| Crystal | Space group | Functional | Result |
|---|---|---|---|
| Zr3In7 | C2/m | r²SCAN | average Bader volume of Zr 18.0 Å^3; average Bader volume of In 24.0 Å^3 |
| orthorhombic Nb5Ru6Sb | Immm | r²SCAN | average Bader volume of Nb 13.4 Å^3; average Bader volume of Ru 17.8 Å^3; average Bader volume of Sb 16.4 Å^3 |
| tetragonal RbK2Mn2F7 | I4/mmm | r2SCAN+U | average Bader volume of Rb 23.0 Å^3; average Bader volume of K 19.9 Å^3; average Bader volume of Mn 9.6 Å^3; average Bader volume of F 15.5 Å^3 |
| monoclinic Rb2NpBr4F2 | C2/m | r2SCAN+U | average Bader volume of Rb 29.7 Å^3; average Bader volume of Np 18.6 Å^3; average Bader volume of Br 40.7 Å^3; average Bader volume of F 19.1 Å^3 |
| monoclinic HfRuGa2 | P2_1/m | r²SCAN | average Bader volume of Hf 14.4 Å^3; average Bader volume of Ru 19.6 Å^3; average Bader volume of Ga 15.4 Å^3 |
| YPd5S | P4/mmm | r²SCAN | average Bader volume of Y 13.0 Å^3; average Bader volume of Pd 17.7 Å^3; average Bader volume of S 14.5 Å^3 |
| monoclinic Cs2Mg3I8 | C2/m | r2SCAN+rVV10 | average Bader volume of Cs 40.1 Å^3; average Bader volume of Mg 6.6 Å^3; average Bader volume of I 52.0 Å^3 |
| tetragonal CrSnRuO6 | P4_2nm | r2SCAN+U | average Bader volume of Cr 7.6 Å^3; average Bader volume of Sn 9.8 Å^3; average Bader volume of Ru 9.9 Å^3; average Bader volume of O 11.8 Å^3 |
| TiNb3Al4 | Pmn21 | r²SCAN | average Bader volume of Ti 12.0 Å^3; average Bader volume of Nb 19.6 Å^3; average Bader volume of Al 15.4 Å^3 |
| rhombohedral SrCeN2 | R-3m | r²SCAN | average Bader volume of Sr 17.6 Å^3; average Bader volume of Ce 17.1 Å^3; average Bader volume of N 16.9 Å^3 |
| tetragonal Zr5Fe4Pd | P4/mmm | r²SCAN | average Bader volume of Zr 14.8 Å^3; average Bader volume of Fe 18.6 Å^3; average Bader volume of Pd 22.2 Å^3 |
| LaRuGe | P4/nmm | r²SCAN | average Bader volume of La 25.8 Å^3; average Bader volume of Ru 18.4 Å^3; average Bader volume of Ge 22.4 Å^3 |
| RbNa3Cu2P2 | Pm | r²SCAN | average Bader volume of Rb 26.1 Å^3; average Bader volume of Na 10.8 Å^3; average Bader volume of Cu 21.1 Å^3; average Bader volume of P 38.3 Å^3 |
| NiCu3 | Pm-3m | r²SCAN | average Bader volume of Ni 11.4 Å^3; average Bader volume of Cu 11.1 Å^3 |
| orthorhombic BaCa2Ag | Cmcm | r²SCAN | average Bader volume of Ba 39.4 Å^3; average Bader volume of Ca 29.7 Å^3; average Bader volume of Ag 57.5 Å^3 |
| K3CmV2O8 | P21/m | r²SCAN | average Bader volume of K 19.0 Å^3; ⟨V_Bader⟩(Cm) 17.0 Å^3; average Bader volume of V 7.4 Å^3; average Bader volume of O 16.4 Å^3 |